Simulation summary

OH/a-InGaZnO₄, clean amorphous surface, molecularly adsorbed at 0.86 per nm² by r2SCAN+rVV10 (remark: the gap nearly closes, so it's sensitive to the cell and method; one small patch, and a learned potential made the glass) → shortest bond from adsorbate O to surface Zn 1.94 Å, largest change in O-H bond length on adsorption -0.013 Å
atomic O adsorbed on hydroxylated wurtzite ZnO(0001), with 5.6 bridging OH per nm², at an adsorbate coverage of 0.92 per square nanometre by r2SCAN+rVV10 (remark: the slab has an unscreened polarization field; a bond of the surface opens) → shortest bond from adsorbate O to surface Zn 2.04 Å, shortest bond from adsorbate O to surface O 1.48 Å